DFT results

| crystal | symmetry | system | method | remark | E_surf [J/m2] |
|---|---|---|---|---|---|
| Ag2ZnGeTeS3(11-1) surface | Cm | - | r2SCAN+rVV10 | perhaps lowered by a distortion | 0.5 |
| Ti2Ni | Fd-3m | (311) surface | r²SCAN | - | 2.2 |